We ran HSE06+D3 on rhombohedral Bi4Te3Se3 (R3m, no. 160) and found that its formation energy is -0.35 eV per atom.